Simulation summary

sodium praseodymium oxide (NaPrO2) in I4_1/amd, C_O; r²SCAN with HSE06 band edges (remark: further charges may be stable; 4f levels left out); (+4/0) charge transition level above the VBM: 2.37 eV; (+4/0) charge transition level below the CBM: 2.37 eV; (0/-1) charge transition level above the VBM: 2.85 eV; (0/-1) charge transition level below the CBM: 1.89 eV; (-1/-2) charge transition level above the VBM: 3.88 eV; (-1/-2) charge transition level below the CBM: 0.85 eV